Computed values

At the r2SCAN ΔSCF level, an O atom (neighbours Ga at 1.81 Å (which has 4 O), Ga at 1.84 Å (4 O), In at 2.25 Å (6 O)) in a-In-Ga-O (cation ratio In:Ga = 1:5) (pristine structure from quench run 8) (remark: not checked against measurements; a learned potential made the glass) shows a core-level O 1s binding-energy shift (relative to its element's mean in the defect-free film) of 0.02 eV.